First-principles data

When the (010) surface of TaFeGe (space group Pnma) (5.7 Å film) is calculated with TM, the density of states N(E) averaged over approximately EF ± 0.2 eV is 0.696 states/eV per atom.
We ran SCAN+rVV10 on V₃Ni₂(1 0 1) (space group I4/mmm, tetragonal) (9.9 Å thick) and found that its density of states N(E) averaged over approximately EF ± 0.2 eV is 1.169 states/eV per atom.